Calculated properties

Crystal  Case  Method  Remark  Al 3p share of the extra electron's orbital in the fragmented anion [%]  Al 3s share of the extra electron's orbital in the fragmented anion [%]  H 1s share of the extra electron's orbital in the fragmented anion [%]  Root-mean-square radius of the extra electron's orbital in the fragmented anion [Å]
gaseous AlH3(OH2)  name: aquatrihydridoaluminium  ωB97M-V//ωB97X-D3(BJ)  the ion is at best metastable  78  12  6  2.2